Formula, Symmetry, experiment, Theory, Remark, Formation energy per atom [eV per atom]
CaPd4O8, "R-3m, rhombohedral", -, MS0, doubtful: it includes the strain energy of another functional's geometry, -0.97
Al13C2, "R-3m, rhombohedral", -, SCAN+rVV10, -, 0.20
bismuth telluride (Bi2Te3), "R-3c, rhombohedral", Bi2Te3 (R-3m): formation enthalpy -77.4 kJ/mol (298 K), hybrid DFT (HSE06), doubtful: it includes the strain energy of another functional's geometry, -0.16
VCu3, "Fm-3m, cubic", -, DFT (r2SCAN), -, 0.17
VMoCu14, "Imm2, orthorhombic", -, DFT (r2SCAN), -, 0.17
NiRhAl4, "P3m1, trigonal", -, DFT (r2SCAN), -, -0.41
GaAl3N3As, "P3m1, trigonal", -, PET-MAD-S 1.6 (machine-learned potential), -, -0.86
CaNiO3, P63mc, -, r²SCAN+rVV10, -, -1.92
Ru4IrPdGe2, P-4m2, -, hybrid DFT (HSE06), -, -0.11
Ba2SnZr3O9, "P4/mmm, tetragonal", -, DFT (r2SCAN), -, -3.27
TiIr4Ge3, "I4/mmm, tetragonal", -, optB88-vdW, doubtful: it includes the strain energy of another functional's geometry, -0.18
Cd2SnCuO4, "Imm2, orthorhombic", -, r²SCAN+D3(BJ), doubtful: it includes the strain energy of another functional's geometry, -0.96
Ca3CdNb2O9, "P-3m1, trigonal", -, AM05, doubtful: it includes the strain energy of another functional's geometry, -2.60
In4SbTe3S, "Cm, monoclinic", -, GAM, doubtful: it includes the strain energy of another functional's geometry, -0.02
Cr3FeCo4, "P21/m, monoclinic", -, DFT (r2SCAN), "doubtful: a missing or small moment may come from starting with too little spin, or none", 0.35
MgYPd5AsP, P4mm, -, r²SCAN-L, doubtful: it includes the strain energy of another functional's geometry, -0.75